hybrid DFT (HSE06) predicts that the point defect Ti_Sn in α-tin monoxide in P4/nmm (remark: this charge state isn't settled) has a nearest-neighbour Ti–O distance, charge state +1 of 1.94 Å and a Ti displacement from the ideal lattice site, charge state +1 of 0.51 Å.
DD-RSH-CAM predicts that the point defect Ti_i in ferroelectric orthorhombic hafnium oxide has a nearest-neighbour Ti–O distance, charge state +4 of 1.87 Å, a nearest-neighbour Ti–O distance, charge state +3 of 1.92 Å, a nearest-neighbour Ti–O distance, charge state +2 of 1.93 Å, a nearest-neighbour Ti–O distance, charge state +1 of 1.96 Å, a nearest-neighbour Ti–O distance, charge state 0 of 2.03 Å and a nearest-neighbour Ti–O distance, charge state -2 of 2.04 Å.
DD-RSH-CAM predicts that Ti on Y's site in cubic Y2O3 in Ia-3 (on the 8a site with 6 O neighbours at a mean 2.28 Å) (remark: this charge state isn't settled) has a nearest-neighbour Ti–O distance, charge state -3 of 2.05 Å and a Ti displacement from the ideal lattice site, charge state -3 of 0.03 Å.
DFT (r2SCAN) predicts that the point defect Ti_Si in Si2ON2 (disilicon dinitride oxide) in Cmc21 has a nearest-neighbour Ti–O distance, charge state 0 of 1.80 Å, a Ti displacement from the ideal lattice site, charge state 0 of 0.10 Å, a nearest-neighbour Ti–O distance, charge state -1 of 1.85 Å, a Ti displacement from the ideal lattice site, charge state -1 of 0.20 Å, a nearest-neighbour Ti–O distance, charge state -2 of 1.83 Å and a Ti displacement from the ideal lattice site, charge state -2 of 0.50 Å.
hybrid DFT (HSE06) gives the point defect Ti_Zr in PbZrO3 (lead zirconate) in Pbam (remark: this charge state isn't settled) a nearest-neighbour Ti–O distance, charge state -3 of 1.98 Å and a Ti displacement from the ideal lattice site, charge state -3 of 0.03 Å.
DD-RSH-CAM predicts that the point defect Ti_Zn in B4 zinc oxide has a nearest-neighbour Ti–O distance, charge state +2 of 1.82 Å, a Ti displacement from the ideal lattice site, charge state +2 of 0.01 Å, a nearest-neighbour Ti–O distance, charge state +1 of 1.91 Å and a Ti displacement from the ideal lattice site, charge state +1 of 0.06 Å.
DD-RSH-CAM gives the point defect Ti_Sc in cubic scandium oxide in Ia-3 (substitutional site 8a, coordination number 6 with O ligands, mean bond length at the site 2.12 Å) a nearest-neighbour Ti–O distance, charge state +1 of 1.97 Å, a Ti displacement from the ideal lattice site, charge state +1 of 0.01 Å, a nearest-neighbour Ti–O distance, charge state 0 of 2.08 Å, a Ti displacement from the ideal lattice site, charge state 0 of 0.00 Å, a nearest-neighbour Ti–O distance, charge state -1 of 2.19 Å and a Ti displacement from the ideal lattice site, charge state -1 of 0.00 Å.
DD-RSH-CAM gives the point defect Ti_Ce in ceria (CeO2) a nearest-neighbour Ti–O distance, charge state +4 of 1.89 Å, a Ti displacement from the ideal lattice site, charge state +4 of 0.76 Å, a nearest-neighbour Ti–O distance, charge state +3 of 1.84 Å, a Ti displacement from the ideal lattice site, charge state +3 of 0.75 Å, a nearest-neighbour Ti–O distance, charge state +2 of 1.86 Å and a Ti displacement from the ideal lattice site, charge state +2 of 0.60 Å.